Calculated properties

Task: estimate the r2SCAN+rVV10//rev-vdW-DF2 result for the reaction CoH(PF3)4* → CoH(PF3)3* + PF3* on Co/Si-terminated CoSi(100) precovered with 14.1 Si per nm² (1.56 nm² cell) (remark: the same calculation in rev-vdW-DF2 missed its lab check on clean surfaces' barriers; the slab's lower magnetic state isn't used; the clean surface's value is doubtful).
Answer: transition-state destabilization relative to the clean surface, both energies referenced to the gas (positive = less stable) 1.16 eV

Task: estimate the HSE06 hybrid DFT result for a Si atom (bonded to 1 O at 1.67 Å, 1 N at 1.71 Å and 2 Si at 2.30 to 2.32 Å; bonded to the added N; 0.7 Å into the Si from the Si/SiO2 interface at the channel's upper face) at a Si dangling bond (backed by two Si and one O) with added NH2 (charge 0; 0.2 Å into the amorphous SiO2 from the Si/SiO2 interface at the channel's upper face) in a stack of HfO<sub>2</sub>/SiO<sub>2</sub> on a (001)-oriented silicon substrate (remark: one small model of the interface).
Answer: q<sub>IAO</sub>(Si) in the ground state 0.95 e